At the DFT (r2SCAN) level, YInSc8Ga2N12 (space group C2/m) (remark: doubtful: the cell and its end members may not have kept one structure) shows an energy of mixing from YSc4GaN6 and InSc4GaN6 in the Cmmm structure of -7.381 meV/atom.